First-principles data

- Ag<sub>2</sub>Ga<sub>2</sub>GeO<sub>6</sub> [C2/m], at a pressure of 6 GPa: hybrid DFT (HSE06) V/N 12 Å3/atom
- HfSn<sub>2</sub>S<sub>3</sub>Se<sub>3</sub> [R3]: rVV10 (remark: doubtful: two programs disagree under rVV10) directionally averaged hole effective mass (harmonic mean) 0.987 m_0
- CuAgZnSiSTe3 [P1], +0.8% biaxial strain in the (001) plane: DFT (r2SCAN) elastic strain energy 0.624 meV/atom, average in-plane stress (tensile positive) 0.486 GPa
- SnBiTe<sub>3</sub> [R-3]: r²SCAN+D3(BJ) (remark: without LO-TO splitting) highest optical phonon frequency at Γ 212 cm^-1
- Ca<sub>2</sub>PdPt<sub>3</sub> [R-3m]: DFT (PBEsol) volumetric mass density 11.67 g/cm^3, mean nearest-neighbour distance 2.840 Å, cell parameter a 5.373 Å, lattice parameter c 13.18 Å, ⟨d<sub>NN</sub>⟩ (Pd site, 6-fold coordination) 2.689 Å
- Cu3TaSeS2Te [Cm]: AM05 E<sub>f</sub> -0.5 eV/atom
- half-Heusler lithium zinc arsenide [F-43m]: DFT (LDA) (remark: without LO-TO splitting) highest optical phonon frequency at Γ 342 cm^-1
- Bi<sub>3</sub>AsSe<sub>6</sub> [R3m], (0001) plane strained biaxially by -1%: DFT (LDA) V/N 26 Å3/atom
- Ba<sub>2</sub>RhNbO<sub>6</sub> [Fm-3m]: DFT (PBEsol) frequency of the lowest Γ-point optical mode (negative values denote imaginary frequencies) 120.7 cm^-1, average κ<sub>L</sub> at room temperature 9.371 W/mK, average lattice thermal conductivity of the isotopically pure crystal at room temperature 9.405 W/mK
- AgAuSe [P21/m]: optB86b-vdW calculated bandgap energy 0.9 eV
- CsRbLi2Hg2Se4 [Cmm2]: hybrid DFT (HSE06) calculated bandgap energy 2.8 eV
- NaGaO2 [I-42d], -1% biaxial strain in the (100) plane: DFT (PBEsol) elastic strain energy 1.049 meV/atom, average in-plane stress (tensile positive) -1.315 GPa
- Fe<sub>4</sub>Sn<sub>3</sub> [I4/mmm]: PBEsol+DMFT calculated bandgap energy 0.0 eV
- Mg<sub>2</sub>Be<sub>3</sub>S<sub>4</sub>Se [Imm2]: DFT (r2SCAN) E<sub>f</sub> -1.3 eV/atom
- K<sub>2</sub>PbSb<sub>2</sub> [Ibam]: PET-OMat-S (machine-learned potential) E<sub>f</sub> -0.2 eV/atom
- CsRbAgSb [P21/m]: SCAN+rVV10 E<sub>f</sub> -0.5 eV/atom